silanol-terminated α-quartz SiO₂(0001) slab (geminal SiOH: 9.7 nm⁻²), N atom (in C11H25HfN3; bonded to H, 2 C and Hf; donating an H bond to O; N-C 1.47 to 1.48 Å, N-Hf 2.31 Å) of reacted HfCp(NMe2)3 (turned into C11H25HfN3 (with H2 from the slab, on O)), coverage 0.70 per nm² by HSE06 ΔSCF on r2SCAN+rVV10 geometries (remark: not checked against measurements; other products may be lower) → core-level N 1s binding-energy shift (relative to N bonded to 2 C and Hf in gaseous HfCp(NMe2)3) 2.75 eV
beta-trisilicon tetranitride, Pb_Si, charge 0, atom: N with 3 Si at 1.76 Å, 2.9 Å from the defect by r2SCAN ΔSCF (remark: such values missed their lab check) → core-level N 1s binding-energy shift (relative to the same site in the perfect crystal) 0.29 eV, core-level N 1s binding-energy shift (relative to the mean over N's sites in the perfect crystal) 0.39 eV, initial-state part of the N 1s shift (relative to the same site in the perfect crystal) 0.40 eV, final-state (screening) part of the N 1s shift (relative to the same site in the perfect crystal) -0.11 eV